cubic diamond (C), substitutional Pt dopant, charge -1, spin 3/2, about Td symmetry, nucleus: Pt with 4 C at 1.88 Å, part of the defect and with the most spin; HSE06 (remark: transition-metal guests' couplings missed their lab check; much of the isotropic part may be the PAW potential's error; the orbital term is left out, and may be large); principal ¹⁹⁵Pt hyperfine value (smallest in size) -631 MHz; principal ¹⁹⁵Pt hyperfine value (middle in size) -631 MHz; principal ¹⁹⁵Pt hyperfine value (largest in size) -631 MHz; core-polarization part of the isotropic ¹⁹⁵Pt hyperfine coupling -338 MHz